Calculated properties

- Co adatom on Ti(0001), unreacted with the surface: DFT (PBEsol) (remark: the same calculation in r2SCAN+rVV10 missed its lab check; includes a change of the slab's own moment; the program warned about an electronic state; the slab's magnetism may be an artefact) energy released on adsorbing a free atom from vacuum (positive if exothermic) 5.77 eV
- the aqueous equilibrium [GeCl(OH)3] + H2O ⇌ [GeCl(OH)4]⁻ + H⁺: ωB97M-V/SMD//B3LYP-D4 with no outer waters and a literature proton hydration energy (remark: this method missed its lab check; the method's mean absolute error on like measurements is 4.1 log units) pKa (25 °C) 2.8, standard Gibbs free energy of reaction at 25 °C 15.9 kJ/mol
- bare Ir(111), surface Ir atom (bonded to 9 Ir, and to N of the adsorbate; 0.2 Å above the adsorbate-free surface's top heavy atom; one of 2 alike) beside intact adsorbed Ti(NMe2)4, coverage 0.98 per nm²: r2SCAN ΔSCF on r2SCAN+rVV10 geometries (remark: its lab check passed, but had no case like this) E_B(Ir 4f7/2) (E_F = 0, calibrated to one experimental line) 60.69 eV, ΔE_B(Ir 4f7/2) relative to the substrate line -0.12 eV, initial-state contribution to the Ir 4f7/2 core-level shift relative to the substrate peak -0.24 eV, core-hole screening contribution to the Ir 4f7/2 BE shift relative to the substrate signal 0.12 eV
- interstitial F at the Σ3 (111)[1-10] symmetric tilt grain boundary in CsCl-type RhAl, one solute atom per 0.61 nm²: DFT (PBEsol) (remark: not checked against measurements) energy of the solute at its most stable segregation site minus that at an interstitial site in bulk RhAl -2.04 eV
- the gas-phase reaction InMe2(OSiH3) → InMe2 + OSiH3: ωB97M-V//PBE0-D3(BJ) (remark: not checked against measurements) DH_298 (bond dissociation enthalpy) 417.2 kJ/mol, Δ_rG (298 K, 1 bar) 371 kJ/mol, Δ_rG (500 K, 1 bar) 337 kJ/mol, Δ_rG (700 K, 1 bar) 302 kJ/mol
- amorphous InGaZnO4, O atom (bonded to 2 In and 2 Ga; 3.84 Å from the defect) at interstitial H (charge +1; as a hydroxyl; nearest metals Ga at 2.3 Å, Zn at 2.6 Å, In at 2.8 Å, In at 2.9 Å and In at 3.0 Å): HSE06 on r2SCAN geometries (remark: such values missed their lab check; a learned potential made the glass; includes a lasting rearrangement of the glass) oxygen-17 quadrupolar coupling C_Q -3.31 MHz
- clean tungsten (110) surface, reaction AlCl3 → AlCl2* + Cl* at a full inhibitor layer of butanethiol (bound by BuSH → C4H9* + S* + ½ H2; 2.7 per nm²), in-plane cell area 1.48 nm²: optB88-vdW//r2SCAN+rVV10 (remark: not checked against measurements; the inhibitors move aside, over an unknown barrier) reaction energy with the products still adsorbed, referenced to the separated reactants -1.92 eV
- non-crystalline Si3N4 with 4.3 surface NH2 and 4.3 surface NH per square nanometer, reaction N-H* + MoCp2H2 → N-MoH(C5H5)2* + H2 (MoCp2H2 = bis(cyclopentadienyl)dihydridomolybdenum), in-plane cell area 1.16 nm²: r2SCAN+rVV10 (remark: this method missed its lab check on barriers; its edge-sharing tetrahedra may be unusually reactive; one patch of a glass that a learned potential made; the slab has a lower form) transition-state energy relative to the adsorbed state 2.69 eV, saddle-point energy relative to the isolated reactants 1.82 eV
- CaNiN (calcium nickel nitride) (space group #131), r2SCAN lattice parameters and atomic positions: PBEsol + Boltzmann transport with a constant mean free path (remark: the same calculation in r2SCAN missed its lab check; a component's sign depends on the scattering that is assumed; so anisotropic that a polycrystal's value can lie far from the mean; numerically unsure, as it hardly conducts in one direction) weak-field ordinary Hall coefficient at 295 K with the magnetic field along the a axis 3.44 ×10⁻¹⁰ m³/C, low-field ordinary Hall coeff. (295 K, B ∥ c, n-type negative) -0.099 ×10⁻¹⁰ m³/C, low-field ordinary Hall constant at 295 K, averaged over field directions (positive if hole-like) 2.26 ×10⁻¹⁰ m³/C
- [SnF(OH)5]2- (solvent: water), singlet with an octahedral ligand arrangement: B3LYP-D4/C-PCM with no outer waters bond distance d(O–H) for the H with the most positive atomic charge 0.969 Å, ZPVE 169.4 kJ/mol, Sn coordination number 6
- o-phase Hf0.5Zr0.5O2 MIM stack (TiN(111) electrodes, O excess of 5.6 atoms nm⁻²), O atom (bonded to 2 Zr at 2.13 to 2.16 Å and 2 Hf at 2.17 to 2.22 Å; 2.9 Å from the defect's centre; 4.3 Å into the orthorhombic Hf0.5Zr0.5O2 from the electrode's outer plane that the polarization points towards) at C on O's site (1.4 Å outside the electrode's outer plane that the polarization points towards) in a stack: LAK ΔSCF on r2SCAN geometries (remark: atoms' shifts narrowly missed their lab check; one small model of the interface; the oxide has a head-to-head domain wall; the shift's zero is unsure by a few tenths of an eV) core-level O 1s binding-energy shift (relative to the mean line 3 to 5.5 Å from the metal in the orthorhombic Hf0.5Zr0.5O2 without the defect) -0.16 eV
- CHCHC + O → CCHC + OH reaction with all species adsorbed on Rh(211): RPBE//rev-vdW-DF2 (remark: not checked against measurements) reaction energy for separately adsorbed reactants and products 0.36 eV
- protonolysis reaction IrF6(g) + HI(g) → IrF5I(g) + HF(g): ωB97X-D3(BJ) transition-state entropy at 298 K and 1 bar (relative to the separated reactants, quartet path, step 1 of 2) -103.7 J/(mol K), zero-point contribution to the transition-state enthalpy (relative to the separated reactants, quartet path, step 1 of 2) 0.3 kJ/mol
- amorphous In-Ga-Zn-O (In:Ga:Zn = 1:2:1), Ga atom (bonded to 4 O; 2.85 Å from the defect) at interstitial H (charge -1; as H on metal; nearest metals Zn at 1.6 Å, In at 1.9 Å, Ga at 2.8 Å, In at 2.9 Å and In at 2.9 Å): HSE06 on r2SCAN geometries (remark: such values missed their lab check; a learned potential made the glass; usually not the lowest form at this charge) ⁷¹Ga C_Q 10.4 MHz
- an extra F atom in amorphous Ti42Si8N50, in one cell, at the most stable site, with nearby atoms Ti 2.03, Ti 2.10, Ti 2.36 Å away, without zero-point energy: DFT (r2SCAN) (remark: not checked against measurements; a most stable site has a host atom moved to another place, and a lower one may have been missed; a learned potential made the glass) dissolution energy per atom from gaseous F2 at the most stable site -5.08 eV
- Cu on Ta's site in amorphous Ta39Al14N47, mean over sites: PBEsol on r2SCAN geometries (remark: not checked against measurements; a learned potential made the glass; sites were chosen for an easy hop of the host's atom) migration barrier into a neighboring Ta vacancy 0.33 eV
- the reaction Mo((CH3)3CN)(NH3)* → Mo((CH3)3CN)* + NH3* on Mo/N-terminated β-Mo2N(001): harmonic transition-state theory on optB88-vdW//rev-vdW-DF2 (remark: the same calculation in rev-vdW-DF2 missed its lab check on barriers) log10 of the forward rate constant in s⁻¹ at 200 °C 5.8, log10 of the forward rate constant in s⁻¹ at 300 °C 7.1, log10 of the forward rate constant in s⁻¹ at 400 °C 8.0
- reaction Ni(PF3)4* → Ni(PF3)3* + PF3* on Al/Ni-terminated NiAl(110) precovered with 4.9 Al(CH3) per nm², slab cell with a surface area of 1.64 nm²: optB88-vdW//rev-vdW-DF2 (remark: the same calculation in rev-vdW-DF2 missed its lab check on clean surfaces' barriers; any barrier to entering the layer is left out; only an estimate, as no saddle converged) E_a,app (from the gas-phase reactant) -0.19 eV
- Ru(0001) with a quarter monolayer of atomic oxygen adsorbed at hcp hollows in a (2×2) arrangement, O atom (in O2; bonded to O, and to Ru of the surface) of reacted O3 (split into O (on Ru) and O2 (on Ru)), surface concentration Γ = 0.99 nm⁻²: PBEsol ΔSCF on r2SCAN+rVV10 geometries (remark: other products may be lower) E_B(O 1s) (E_F = 0, calibrated to one experimental line) 530.64 eV
- Al2O3(0001) (α phase, clean surface), ordered monolayer of the carboxylic acid C13H10O2 (R-COOH → RCOO* + H*, R = biphenyl-4-yl, H* on a surface anion), molecular coverage 3.41 nm⁻², 2 per periodic cell: optB88-vdW on rev-vdW-DF2 geometries (remark: not checked against measurements) grafting energy per molecule from the vapour onto the ungrafted surface (favourable when negative) -3.33 eV
- dimerized Si(100)-(2×1) surface saturated with one H atom per dimer atom, reaction Si-H* + HfCp2Cl2 → Si-Cl* + HfH(C5H5)2Cl (HfCp2Cl2 = dichlorobis(cyclopentadienyl)hafnium), in-plane cell area 1.18 nm²: HSE06-D3(BJ)//r2SCAN+rVV10 (remark: not checked against measurements) reaction energy with the products still adsorbed, referenced to the separated reactants 0.10 eV, overall reaction energy, separated reactants to separated products 0.72 eV, gaseous product desorption energy 0.62 eV
- initially bare Al(100), after adsorbing 3.1 O per nm², 1.27 nm² cell: r2SCAN+rVV10 (remark: a rebuilt layer, which a real surface needn't reach) mean net atomic charge (Bader) of added O with 3 Al neighbors -1.82 e, d(O-Al), mean for added O bonded to 3 Al 1.844 Å
- NiSi2 (space group Fm-3m), Ni-Si divacancy: RPBE (remark: the same calculation in r2SCAN missed its lab check on diffusion in compounds) migration barrier 1.34 eV, saddle-point energy relative to the unreconstructed defect 1.34 eV
- the gas-phase reaction Al(iPr-amd)3 → Al(iPr-amd)2 + iPr-amd, iPr-amd: N,N'-diisopropylacetamidinato: a collision-limit estimate on ωB97M(2)//PBE0-D3(BJ) (remark: not checked against measurements) log10 of an upper bound on the high-pressure rate constant in s⁻¹ at 200 °C -30.1, log10 of an upper bound on the high-pressure rate constant in s⁻¹ at 300 °C -20.9, log10 of an upper bound on the high-pressure rate constant in s⁻¹ at 400 °C -14.4
- the gas-phase reaction SnH2F2 → SnH2F + F: ωB97M(2)//PBE0-D3(BJ) DH_298 (bond dissociation enthalpy) 495.0 kJ/mol
- gas-phase reaction Hf(vinyl)4 → Hf(vinyl)3 + vinyl: CCSD(T)//PBE0-D3(BJ) (remark: not checked against measurements) DH_298 (bond dissociation enthalpy) 347.8 kJ/mol
- anatase TiO2 with 1 Pb for Ti and 2 interstitial H in 8 formula units, lowest arrangement found, stress-free: DFT (PBEsol) (remark: the same calculation in r2SCAN+rVV10 missed its lab check; these methods wrongly put other TiO2 phases below rutile) E − E_rutile -97.3 meV per formula unit
- amorphous HfO2 on amorphous InGaZn4O7, O atom (bonded to 1 H at 0.97 Å, 1 Zn at 1.98 Å and 1 Hf at 2.24 Å; bonded to the added H; 1.2 Å into the amorphous InGaZn4O7 from the interface) at an O vacancy with added NH (charge +4; 0.4 Å into the amorphous InGaZn4O7 from the interface) in a stack: PBEsol ΔSCF on HSE06 geometries (remark: atoms' shifts narrowly missed their lab check; one small model of the interface; includes a wider rearrangement of the stack; atoms move off their sites; the passivant doesn't stay bonded at the defect) ΔE_B(O 1s) relative to the same atom in the defect-free system 2.02 eV, ΔE_B^initial(O 1s) vs. the same atom without the defect 1.32 eV, core-hole screening contribution to the O 1s shift with respect to the same atom in the absence of the defect 0.70 eV
- exchange reaction HfCl4(g) + Zn(C2H5)2(g) → Hf(C2H5)Cl3(g) + Zn(C2H5)Cl(g): PW6B95-D3(BJ)//ωB97X-D3(BJ) (remark: not checked against measurements) reaction enthalpy ΔH_r (298 K) 19.5 kJ/mol
- β-gallium oxide (space group #12), substitutional Fe on the Ga site (Fe_{Ga}), octahedral Ga site, charge +2, 3 unpaired electrons, no free-carrier scattering, 1e20 defects/cm³: HSE06 (partly with r2SCAN force constants) + T-matrix and Boltzmann transport (remark: the same calculation in r2SCAN missed its lab check on dopants that give free carriers; the defect's scattering is probably a little low; leaves out scattering by the defect's spin or reorientation; the change in the bonds probably reaches beyond the atoms calculated; the longest shear waves are probably too slow) mean defect-induced phonon scattering rate at 1 THz 0.54 ns⁻¹
- isolated system of one neutral helium atom and one neutral barium atom, unrestricted formalism, lowest electronic state obtained: scalar-relativistic Hartree-Fock (remark: unlike r2SCAN's) 2M_S at R = 1 Å 0.00, 2M_S at R = 1.1 Å 0.00
- gaseous ZrCl(NEtMe), name: chloro(ethylmethylamido)zirconium: ωB97M-V//ωB97X-D3(BJ) (remark: not checked against measurements; a ground state's spin is unsure) adiabatic ionization energy (AIE) including structural rearrangement of the cation 5.79 eV